Calculated properties

At the r2SCAN ΔSCF level, a Si atom (bonded to 2 O at 1.63 to 1.71 Å, 1 N at 1.76 Å and 1 Si at 2.56 Å; 1.4 Å from the defect's centre; 2.0 Å into the amorphous SiO2 from the electrode's outer plane) at an O vacancy (2.0 Å into the amorphous SiO2 from the electrode's outer plane) in a stack of amorphous SiO2 sandwiched between TiN(001) electrodes with 1.7 additional O atoms/nm² (remark: atoms' shifts narrowly missed their lab check; one small model of the interface; the shift's zero is unsure by a few tenths of an eV; the frozen core made Si's shifts 12% too large in test molecules) shows a Si 2p XPS chemical shift from the mean binding energy 3–5.5 Å from the metal electrode in defect-free amorphous SiO2 of -1.33 eV. At the rev-vdW-DF2 level, atomic C adsorbed on Al/Cu-terminated θ-CuAl2(101) (remark: the surface itself rearranges) shows a Bader net charge Q_ads of -2.64 e, an adsorption-induced work function change at a coverage of one adsorbate per 1.41 nm² of -0.04 eV and a highest harmonic vibrational frequency of the adsorbate of 607 cm^-1. According to DD-r2SCAN, Cd on Ga's site next to Ge on Ga's site in wurtzite GaN (space group P63mc) (in its lowest form at each charge) (remark: not checked against measurements) has an ε(+/0) − E_v of 0.38 eV, a ∂(ε(+1/0) − E_VBM)/∂P of -4 meV/GPa and a d[E_C − ε(+1/0)]/dP of 41 meV/GPa. At the r2SCAN+rVV10//rev-vdW-DF2 level, adsorbed CHCCHCHO on Pt(111) (remark: the same calculation in rev-vdW-DF2 missed its lab check) shows a formation energy referenced to gas-phase CH4, H2O and H2 of 5.14 eV. At the r2SCAN with half a core hole level, an O atom (neighbours Ga at 1.85 Å (which has 4 O), Ga at 1.87 Å (5 O), Ga at 1.93 Å (5 O)) in amorphous ternary oxide containing indium and gallium in a mole ratio of 1 to 5 (pristine, quenched model 3, 1 eV broadening, energies calibrated against the measured ZnO peak) (remark: such values missed their lab check; a learned potential made the glass) shows an oxygen K-edge photoabsorption onset (defined by σ reaching 0.25 Mb) of 533.08 eV, a spectral centroid E_c of the oxygen K-edge absorption in the range 528 to 548 eV of 539.45 eV, an energy position of peak 1 of 2 in the O K-edge X-ray absorption near-edge structure of 535.2 eV and an absorption peak position E_peak at the O K edge (peak 2 of 2) of 539.1 eV. At the r2SCAN+rVV10 with HSE06 band edges level, a Si-on-Zn substitution (Si(Zn)) in ordered Mg0.5Zn0.5Se (space group No. 115) (ordered phase of the alloy) (remark: the host's gap may be too narrow) shows an ε(2+/0) − E_v of 1.86 eV and an E_c − ε(2+/0) of 1.08 eV. At the rev-vdW-DF2//r2SCAN+rVV10 level, the reaction Cu(acac)2 → Cu(acac)* + acac* (dissociative adsorption) on bare Cu(111) surface (0.88 nm² surface cell) (remark: r2SCAN+rVV10 missed its lab check on barriers; crowded by its periodic images) shows an activation barrier from the adsorbed state of 0.17 eV, an apparent activation energy (TS relative to the separated reactants) of -1.27 eV, a reverse barrier of 0.50 eV and an overall reaction barrier, maximum energy rise from any state to a subsequent state of 0.17 eV. According to r2SCAN + one-dimensional multiphonon theory with HSE06 coupling, substitutional N (N(C)) in C (space group No. 227) (M_tot = 0 μ_B at q = +1, M_tot = 1 μ_B at q = 0) (remark: the carrier changes its orbital on the way; from an extrapolated curve; other routes probably dominate; near or past the s-wave limit, so it only shows fast capture; such values missed their lab check badly, and real capture can be far faster) has a direct nonradiative multiphonon electron capture cross section at T = 300 K, initial charge state +1 of 1.7e-13 cm². At the LC-ωPBE level, a near-interface Ga dangling bond backed by three N, Si3N4 on the polar faces of GaN (0.6 Å into the GaN from interface 1, the Ga face, (0001), of GaN against Si3N4, total charge 0, reaction: Ga• + HF → Ga-F + H) (remark: one path at one site in one model; an end point may not be fully relaxed; not checked against measurements) shows a ΔE(∞), reactants and products each at infinite separation of 0.06 eV. According to r2SCAN on HSE06 geometries, the Y–vacancy complex (Y(Ge)–V(O)) in alpha-quartz GeO2 (space group No. 152) (charge 0, spin 1/2, about C1 symmetry, nucleus: O with 2 Ge at 1.72 to 1.76 Å, 5.28 Å from the atom with the most spin) (remark: this charge is never the stable one; in a test radical the isotropic part was over 25% off the all-electron value) has an isotropic hyperfine interaction with the oxygen-17 nucleus of -3.44 MHz and an anisotropic ¹⁷O hyperfine coupling constant b (A∥ = a + 2b) of -1.15 MHz. At the DFT-r2SCAN level, a free-standing (0001) slab, 1.28 nm thick, of WC (space group No. 187) (9 atomic layers thick, W-terminated top and bottom, top side covered with 6.8 ordered Cl adatoms per nm², current in the [11-20] direction at 300 K, site-projected within atomic spheres) (remark: the adsorbed atoms are so close that they probably repel and overlap) shows a fraction of the ballistic conductance carried by layer 6 from the top (C) of 0.4 %, a fraction of the ballistic conductance carried by layer 7 from the top (W) of 10.8 %, a fraction of the ballistic conductance carried by layer 8 from the top (C) of 3.2 % and a fraction of the ballistic conductance carried by layer 9 from the top (W) of 30.4 %. According to optB88-vdW//rev-vdW-DF2, SiHCl3 on the Si-terminated (110) surface of Mo3Si precovered with 7.4 Br/nm² (surface cell area 1.35 nm²) (remark: the same calculation in rev-vdW-DF2 missed its lab check on clean surfaces; it binds differently on the clean surface) has a weakening of adsorption relative to the clean surface (positive if weaker) of 0.12 eV. According to r2SCAN on HSE06 geometries, La on Hf's site next to interstitial H in HfSiO4 (space group I41/amd) (charge +2, spin 1, about C1 symmetry, nucleus: La with 8 O at 2.33 to 2.47 Å and 1 H at 2.65 Å, part of the defect, 4.78 Å from the atom with the most spin) (remark: the defect's images may have set the spin's place; the isotropic part lacks core polarization) has an isotropic hyperfine constant a_iso of ¹³⁹La of 25.8 MHz and an anisotropic ¹³⁹La hyperfine coupling constant b (A∥ = a + 2b) of -4.78 MHz. At the rev-vdW-DF2 level, Rh(CH2CHCH2)(CO)2 adsorbed on the CH2CHCH2-precovered (2.0 nm⁻²), Al/Rh-terminated RhAl(110) surface (surface cell area 1.01 nm²) (remark: this method missed its lab check on clean surfaces) shows an adsorption energy E_ads (negative = bound) of -2.82 eV and a weakening of adsorption relative to the clean surface (positive if weaker) of 0.14 eV. According to ωB97M-V/SMD//B3LYP-D4, HO2⁻ cleavage of the Si–N bond in Si(NHSiH3)(OH)2–NHSiH3 (Si3N4 cluster model) in aqueous solution, without O–O bond scission (3 additional explicit water molecules, 1 M etchant, associative mechanism) (remark: this method missed its lab check) has a ΔE_elec of the product complex vs. separated reactants of -86.5 kJ/mol. At the DFT-r2SCAN level, interstitial H near the interface of GeO2 on Ge(110) (7.7 Å into the Ge from interface 1, bonded to 2 Ge at charge +1, bonded to 1 Ge at charge -1) (remark: one site in one model; shallow levels aren't counted; its depth differs with its charge) shows a stable charge state at the Ge VBM of 1 e and a thermodynamically stable charge state for E_F at the Ge CBM of -1 e. According to HSE06 at r2SCAN's lattice, the N–W complex (N(O)–W(Hf)) in ordered Hf0.5Zr0.5O2 (space group No. 7) (orthorhombic (polar), (001) planes occupied alternately by Hf and Zr, defect charge 0, O site with CN = 3, C1 local symmetry) has a nitrogen–tungsten bond distance in the defect center of 1.768 angstrom. According to r2SCAN molecular dynamics, one impact of a neutral 25 eV H atom on bare α-SiO2 (quartz) (0001), siloxane-closed (incident along the normal, aimed at a point 0.1 Å from the highest Si atom, on a line that passes 1.57 Å from O at the top and 1.51 Å from O 0.1 Å below the top, slab at 0 K, depths below the host's highest atom, negative above it) (remark: the pseudopotentials make the closest collision's repulsion too low; one trajectory, not a mean) has an E_kin of the projectile at 0.1 fs of 25.02 eV, an E_kin of the projectile at 1 fs of 24.89 eV, an E_kin of the projectile at 2 fs of 24.24 eV, an E_kin of the projectile at 2.9 fs of 20.73 eV, an E_kin of the projectile at 4.1 fs of 0.56 eV and an E_kin of the projectile at 4.6 fs of 9.97 eV. At the RPBE//rev-vdW-DF2 level, adsorbed CH2C(O)CHC(CH2)O on Ir(100) (remark: the same calculation in rev-vdW-DF2 missed its lab check) shows a formation energy referenced to gas-phase CH4, H2O and H2 of 6.58 eV. According to CCSD(T)//ωB97X-D3(BJ), the gas-phase dissociation SiCl4(NHMe2) → SiCl3(NHMe2) + Cl (remark: not checked against measurements) has a bond dissociation energy at 0 K of 4.25 eV. At the HSE06-D3(BJ)//r2SCAN+rVV10 level, the reaction Al(CH3COO)2* + F* → Al vacancy + AlF(CH3COO)2(g) at a top Al atom (originally bonded to 3 O and 3 F) on fluorinated (0001)-oriented alpha-phase Al2O3, fluorine areal density 15.3×10¹⁴ cm⁻² (1.37 nm² surface cell) (remark: not checked against measurements) shows a desorption energy (E_des) of the etch product of 2.79 eV. At the HSE06 on r2SCAN geometries level, an O atom (bonded to 2 Ga and 1 Zn; 3.28 Å from the defect) at interstitial H (charge -1; as H on metal; nearest metals Zn at 1.6 Å, Zn at 2.0 Å, Zn at 2.7 Å, Zn at 2.9 Å and Zn at 3.0 Å) in amorphous ternary oxide containing gallium and zinc in a mole ratio of 1 to 2 (remark: such values missed their lab check; a learned potential made the glass; usually not the lowest form at this charge; includes a lasting rearrangement of the glass) shows a ¹⁷O C_Q of 5.73 MHz. According to DFT-HSE06, the Sc–Ti complex (Sc(Al)–Ti(Al)) in wurtzite AlN (space group No. 186) (charge 0, spin 1/2, about Cs symmetry, nucleus: Al with 4 N at 1.88 to 1.91 Å, 3.02 Å from the atom with the most spin) has a site spin magnetisation (Voronoi-cell integration) of 0.007 electrons, a PAW-sphere s spin population of the atom of 0.003 electrons, a PAW-sphere p spin population of the atom of 0.002 electrons and an integrated d spin density inside the atomic PAW sphere of 0.002 electrons. According to PBEsol on r2SCAN geometries, Fe diffusion via vacancies in Re (space group No. 194) (replacing rhenium, with a rhenium-site vacancy as its partner) (remark: the same calculation in r2SCAN missed its lab check on differences between solutes) has an activation energy for diffusion including vacancy formation, thermal equilibrium vacancies of 5.20 eV and an E_a for diffusion at constant c_v of 1.71 eV.